DFT results

Formula, Space group, System, Functional, Longest distance from Cr to its first shell of neighbours [Å], Change in volume [%]
RhCr, Pmma, at 2 GPa, r²SCAN, 2.723, -0.704